DFT results

C<sub>8</sub>H<sub>14</sub>Cl<sub>4</sub>CuN<sub>4</sub>S<sub>2</sub> (P-1) by r2SCAN+rVV10 => mean Bader charge on copper atoms 0.96 e, mean Bader charge on carbon atoms 0.32 e, mean Bader charge on nitrogen atoms -1.33 e, mean Bader charge on hydrogen atoms 0.26 e, mean Bader charge on sulfur atoms 0.35 e, mean Bader charge on chlorine atoms -0.64 e
ZrNbW<sub>4</sub> (F-43m) by r2SCAN => mean Bader charge on zirconium atoms 1.60 e, mean Bader charge on niobium atoms 1.00 e, mean Bader charge on tungsten atoms -0.65 e
Au<sub>8</sub>InSb<sub>2</sub> (P-1) by r2SCAN => mean Bader charge on gold atoms -0.26 e, mean Bader charge on indium atoms 0.74 e, mean Bader charge on antimony atoms 0.65 e
Co<sub>2</sub>B (Pnma) by r2SCAN => mean Bader charge on cobalt atoms 0.18 e, mean Bader charge on boron atoms -0.35 e